Calculated properties

Crystal & Functional & Result \\
\hline
AlGaSb (Al fraction 0.1875)–AlGaSb (Al fraction 0.6875) heterointerface (substrate: GaSb(001)) & HSE06 with spin–orbit coupling & electron barrier from the first layer into the second 0.314 eV; hole barrier from the first layer into the second 0.222 eV; calculated first layer's gap 0.800 eV; calculated second layer's gap 1.335 eV \\
InAs–In$_{0.8125}$Al$_{0.125}$Ga$_{0.0625}$As$_{0.875}$Sb$_{0.125}$ heterointerface (substrate: InAs(001)) & HSE06 with spin–orbit coupling & electron barrier from the first layer into the second 0.157 eV; hole barrier from the first layer into the second -0.086 eV; calculated first layer's gap 0.300 eV; calculated second layer's gap 0.370 eV \\
InAs/In0.875Ga0.125As0.3125P0.6875 on InP(001) & HSE06 with spin–orbit coupling & electron barrier from the first layer into the second 0.331 eV; hole barrier from the first layer into the second 0.415 eV; calculated first layer's gap 0.319 eV; calculated second layer's gap 1.064 eV \\
ZnO/Mg0.125Zn0.875O on GaN(10−10) & HSE06 with spin–orbit coupling & electron barrier from the first layer into the second 0.166 eV; calculated first layer's gap 2.475 eV; calculated second layer's gap 2.742 eV \\